formula & symmetry & functional & result \\
\hline
orthorhombic AlTmO$_3$ & - & DFT-PBE & shear elastic modulus 116 GPa; Young's modulus (Y) 290 GPa \\
CuLaAs$_2$ & P4/nmm & DFT-r2SCAN & magnetization M 0.00 μB per atom \\
Ti$_2$SiP & P2$_1$/m & DFT-r2SCAN & shear elastic modulus 60 GPa; Young's modulus (Y) 158 GPa \\
MnLiSi$_2$O$_6$ & Cmce & r2SCAN+U+rVV10 & largest local moment 3.25 Bohr magnetons; μ$_{0M}$ 0.00 T; energy advantage of parallel spin alignment over the best alternative arrangement -3 meV per magnetic atom \\
Ni$_3$Co$_2$Th & P6/mmm & DFT-r2SCAN & magnetization M 0.59 μB per atom \\
Pr$_6$O$_{10}$ & P1 & DFT-r2SCAN & E$_f$ -3.33 eV atom⁻¹ \\
Fe$_3$MnSc$_2$ & P6$_3$/mmc & DFT-r2SCAN & theoretical density 5.78 g/cm^3; signed distance to the hull of all other phases (positive above) 73 meV per atom; atomisation energy per atom 4.30 eV atom⁻¹; Fermi-level density of states 0.78 per eV per atom \\
Cr$_2$GdGeSi & I4mm & DFT-r2SCAN & average volume per atom 17.7 A^3/atom \\
GaScBi$_2$O$_6$ & Cm & vdW-DF3-opt2 & E$_f$ -2.08 eV atom⁻¹ \\
Mn$_3$BeO$_4$ & I$\bar{4}$2m & r2SCAN+U & average volume per atom 11.2 A^3/atom \\
Co$_3$O$_5$B & P2/m & r2SCAN+U & magnetization M 0.00 μB per atom \\
Sr7S2Br10 & Pm & DFT-r2SCAN & E$_f$ -2.34 eV atom⁻¹ \\